Calculated properties

When a Hf atom (in C4H13HfN2O; bonded to 2 N and O, and to 2 O of the surface) of the adsorbed product of the step O-Hf(NMe2)3* + H2O → O-Hf(NMe2)2(OH)* + HNMe2 (earlier: Hf(NMe2)4 binds at O-H and loses NMe2 as HNMe2) on surface-hydroxylated m-ZrO₂(1̄11) (4.5 OH_br/nm²) (surface coverage 0.75 nm⁻²) is calculated with r²SCAN on r²SCAN+rVV10 geometries (remark: the product may have lower forms), the Bader charge of Hf (ground state) is 2.46 e, the Bader charge of Hf (with the core hole, counting its charge) is 2.53 e and the adsorbate's gain of Bader electrons with the core hole (which overstates the charge transfer) is 0.40.

We ran DFT (PBEsol) on the band of the bend of OH bonded to Hf and Si (one mode per cell) at the reacting site after the step O-HfCl(OH)2* + H2O → O-Hf(OH)3* + HCl (earlier: HfCl4 binds at O-H and loses Cl as HCl, then H2O replaces the grafted group's Cl with OH, releasing HCl (twice)) on α-cristobalite SiO2(101) with 4.9 single silanols per nm² (1.6 nm² cell) (remark: not checked against measurements; the product may have lower forms; rough, from few k-points) and found that its infrared intensity (per cell, summed over both in-plane directions) is 340 km/mol.